Computed values

r2SCAN run on ScMn4Ga8 (I4/mmm) finished: mean Bader charge on scandium atoms = 1.52 e, mean Bader charge on manganese atoms = 0.13 e, mean Bader charge on gallium atoms = -0.25 e